{"formula": "lithium silver tantalum oxide LiAgTa2O6", "sg": "R3, #146", "xc": "HSE06", "a-axis lattice constant [angstrom]": 5.381, "cell length c [angstrom]": 13.86, "density [g/cm^3]": 8.209, "mean nearest-neighbor separation [angstrom]": 1.987, "Ta–neighbour distance averaged over the 6 closest atoms [angstrom]": 1.992}
{"formula": "WPtCu intermetallic", "sg": "P4/nmm, #129", "case": "biaxially strained by +2% in the (110) plane", "xc": "r2SCAN", "a-axis lattice constant [angstrom]": 2.746, "cell length c [angstrom]": 11.47, "density [g/cm^3]": 17.02, "mean nearest-neighbor separation [angstrom]": 2.625, "shortest bond length from W to its first coordination sphere [angstrom]": 2.712, "maximum first-shell bond length around tungsten [angstrom]": 2.961}
{"formula": "rock-salt ZrC", "sg": "Fm-3m, #225", "case": "[111] axis strained uniaxially by -1%", "measured": "unstrained ZrC (Fm-3m): density = 6730 kg/m³; unstrained ZrC (fcc, Fm-3m): a = 4.692 Å", "xc": "r2SCAN", "a-axis lattice constant [angstrom]": 4.702, "density [g/cm^3]": 6.595, "mean nearest-neighbor separation [angstrom]": 2.351, "shortest bond length from C to its first coordination sphere [angstrom]": 2.351, "maximum first-shell bond length around carbon [angstrom]": 2.351, "strain averaged over the two transverse directions [%]": 0.211}
{"formula": "rock-salt TaC", "case": "[111] axis strained uniaxially by +3%", "measured": "unstrained TaC (Fm-3m): density = 14.48 g/cm³ (theoretical density); unstrained TaC (rock salt, Fm-3m): a = 4.445 Å", "xc": "r2SCAN", "a-axis lattice constant [angstrom]": 4.485, "density [g/cm^3]": 14.22, "mean nearest-neighbor separation [angstrom]": 2.242, "shortest bond length from C to its first coordination sphere [angstrom]": 2.242, "maximum first-shell bond length around carbon [angstrom]": 2.242, "strain averaged over the two transverse directions [%]": -0.780}
{"formula": "TiNbNi2Zn2 intermetallic", "sg": "P-3m1, #164", "case": "pressurized to 5 GPa", "xc": "r2SCAN", "a-axis lattice constant [angstrom]": 4.216, "cell length c [angstrom]": 5.062, "density [g/cm^3]": 8.288, "mean nearest-neighbor separation [angstrom]": 2.467, "shortest bond length from Zn to its first coordination sphere [angstrom]": 2.435, "maximum first-shell bond length around zinc [angstrom]": 2.763}
{"formula": "rock-salt CrC", "measured": "a = 4.03 Å (NaCl type)", "xc": "r2SCAN", "a-axis lattice constant [angstrom]": 4.138, "density [g/cm^3]": 5.999, "mean nearest-neighbor separation [angstrom]": 2.069, "shortest bond length from Cr to its first coordination sphere [angstrom]": 2.069, "maximum first-shell bond length around chromium [angstrom]": 2.069}
{"formula": "strontium scandium tantalum oxide Sr2ScTaO6", "sg": "I4/m, #87", "xc": "PBEsol", "a-axis lattice constant [angstrom]": 5.636, "cell length c [angstrom]": 8.129, "density [g/cm^3]": 6.393, "mean nearest-neighbor separation [angstrom]": 2.113}
{"formula": "ZnPSe2S", "sg": "P-1", "xc": "r2SCAN+D3(BJ)", "a-axis lattice constant [angstrom]": 6.107, "cell length b [angstrom]": 6.183, "cell length c [angstrom]": 7.475, "density [g/cm^3]": 4.386, "mean nearest-neighbor separation [angstrom]": 2.201}
{"formula": "Ta10AgAu", "sg": "C2/m", "xc": "PBEsol", "a-axis lattice constant [angstrom]": 6.808, "cell length b [angstrom]": 9.165, "cell length c [angstrom]": 6.923, "density [g/cm^3]": 16.77, "mean nearest-neighbor separation [angstrom]": 2.805, "lattice angle β of the conventional cell [degrees]": 104.2}
{"formula": "Zr2In intermetallic", "sg": "P6_3/mmc, #194", "xc": "r2SCAN", "a-axis lattice constant [angstrom]": 5.061, "cell length c [angstrom]": 6.051, "density [g/cm^3]": 7.355, "mean nearest-neighbor separation [angstrom]": 2.957, "Zr–neighbour distance averaged over the 11 closest atoms [angstrom]": 3.192}
{"formula": "Ge4RuP4", "sg": "P1, #1", "case": "biaxially strained by -3% in the (001) plane", "xc": "HSE06", "a-axis lattice constant [angstrom]": 4.914, "cell length b [angstrom]": 5.592, "cell length c [angstrom]": 6.393, "density [g/cm^3]": 5.502, "mean nearest-neighbor separation [angstrom]": 2.305, "shortest bond length from P to its first coordination sphere [angstrom]": 2.270}
{"formula": "TaRuNiAl intermetallic", "sg": "P4mm, #99", "xc": "r2SCAN", "a-axis lattice constant [angstrom]": 2.993, "cell length c [angstrom]": 6.217, "density [g/cm^3]": 10.96, "mean nearest-neighbor separation [angstrom]": 2.582}